hcp magnesium metal by MEAM (force field) => incompressibility 37 GPa; vs measured: bulk modulus = 36 GPa (hcp)
WNbMo₂ [Fm3̄m] by MACE-MPA-0 (machine-learned potential) => incompressibility 317 GPa
ZrTiN₂ [R3̄m] by PBEsol => incompressibility 275 GPa
Sc₄Se₃N [Pm3̄m] by PET-OMAD-S (machine-learned potential) => incompressibility 103 GPa
titanium diboride [P6/mmm], in the MgB₂ lattice by PET-OMAD-S (machine-learned potential) => incompressibility 163 GPa; vs measured: unstrained TiB2 (P6/mmm): bulk modulus = 244 GPa
Li2PtGa [F-43m] by PET-OMAD-S (machine-learned potential) => incompressibility 87 GPa
HfZrCO [P3m1] by SevenNet-l3i5 (machine-learned potential) => incompressibility 208 GPa
zinc-blende AlP [F-43m] by PBEsol => incompressibility 87 GPa; vs measured: bulk modulus = 95 GPa
3C-silicon carbide, uniaxial strain ε = -1.6% along [110] by PBEsol => incompressibility 232 GPa; vs measured: unstrained SiC (β (3C), F-43m): bulk modulus = 225 GPa (298 K, from elastic constants)
ScInN₂ [R3m], biaxial ε∥ = +1.6%, (0001) plane by PBEsol => incompressibility 129 GPa
GaAl2P3 [I-4m2] by PET-OMAD-S (machine-learned potential) => incompressibility 81 GPa
TiCoCu2 [P4mm] by PBEsol => incompressibility 177 GPa
AlSb [F-43m], at 8 GPa by PBEsol => incompressibility 86 GPa; vs measured: AlSb (F-43m) at ambient pressure: bulk modulus = 59.3 GPa (single crystal, 300 K)
Sr2TeS [P4/mmm] by PBEsol => incompressibility 42 GPa
ZrHf₃N₄ [Pm3̄m] by PBEsol => incompressibility 282 GPa
ScCu₂In [Fm3̄m], in the TiCu₂In lattice by PET-OMAD-S (machine-learned potential) => incompressibility 143 GPa